## RbUH2Br8 in P-1
r2SCAN+rVV10 shifted to the HSE06 gap results
long-wavelength refractive index: 1.82
high-frequency dielectric constant: 3.30
refractive index at a wavelength of 589 nm: 1.89
birefringence Δn at long wavelengths: 0.060
optical anisotropy Δn (589 nm): 0.064
V$_d$: 14

## cobalt(IV) oxide in Pnnm
r2SCAN+U results
ΔH$_f$: -0.89 eV per atom

## CoRh$_6$Pt in P4/mmm
r²SCAN results
Co 3d electron count per atom (filled states): 7.5
E$_F$-referenced center of mass of the occupied Co 3d partial DOS: -3.00 eV
Rh 4d electron count per atom (filled states): 8.2
E$_F$-referenced center of mass of the occupied Rh 4d partial DOS: -2.96 eV
Pt 5d electron count per atom (filled states): 8.8
E$_F$-referenced center of mass of the occupied Pt 5d partial DOS: -3.97 eV

## Sr$_2$Rh$_3$Cu in R$\bar{3}$m
r²SCAN results
mean Bader basin volume V$_{Bader}$ of Sr: 16.8 Å3
mean Bader basin volume V$_{Bader}$ of Rh: 21.1 Å3
mean Bader basin volume V$_{Bader}$ of Cu: 15.9 Å3

## FeOF in P41212
r2SCAN+U results
Fe–O nearest-neighbor distance: 1.86 Å
Fe–F nearest-neighbor distance: 2.04 Å

## Co$_2$Ir in C2/m
r²SCAN results
local magnetic moment on Ir: 0.57 Bohr magnetons

## Li4NiSi2O7 in P1
r2SCAN+U results
average electron effective mass: 39.00 mₑ

## Pd$_6$BiSb in Pmma
r²SCAN results
Im ε$_{inter}$ at ħω = 0.5 eV: 102
Im ε$_{inter}$ at ħω = 0.75 eV: 63
Im ε$_{inter}$ at ħω = 1 eV: 42
Im ε$_{inter}$ at ħω = 1.25 eV: 31
Im ε$_{inter}$ at ħω = 1.5 eV: 24
Im ε$_{inter}$ at ħω = 2 eV: 18

## CaCo$_4$Sb$_{12}$ in Im$\bar{3}$
r²SCAN results
electric field gradient (EFG) V$_{zz}$ at calcium nuclei: 0.00 ×10²¹ V/m²
electric field gradient (EFG) V$_{zz}$ at cobalt nuclei: -0.76 ×10²¹ V/m²
(V$_{xx}$ − V$_{yy}$)/V$_{zz}$ at the Co site: 0.00
absolute value of the nuclear quadrupole coupling constant of cobalt: 7.71 MHz
frequency of the uppermost Co NQR line: 1.65 MHz
electric field gradient (EFG) V$_{zz}$ at antimony nuclei: -14.9 ×10²¹ V/m²

## LaNiRu in Imma
r²SCAN results
net magnetization: 0.05 Bohr magnetons per atom

## Y2Ir3Ge in P63/mmc
r²SCAN results
absorption cross section per particle volume (C$_{abs}$/V) for a small sphere immersed in water, 400 to 700 nm: 12 μm²/μm³
absorption cross section per particle volume (C$_{abs}$/V) for a small sphere immersed in water, 700 to 1350 nm: 5.2 μm²/μm³

## aluminate sodalite Ca$_4$Al$_6$O$_{12}$S
r²SCAN results
average electron effective mass: 0.45 mₑ

## LiAg$_2$Cl$_4$ in Imma
HSE results
calculated bandgap energy: 0.82 eV

## Li$_2$ScNpSe$_4$ in P2/m
r²SCAN results
energy above the convex hull: 28 meV per atom
atomisation energy per atom: 4.48 eV per atom
ρ: 5.60 g cm⁻³
E$_{form}$ (SOC): -1.745 eV per atom

## Sr5CaAu6 in Immm
r²SCAN results
ΔH$_f$: -0.76 eV per atom

## MoRu$_3$Si$_2$ in P4/mmm
r²SCAN results
cell volume per atom: 13.1 Å³/atom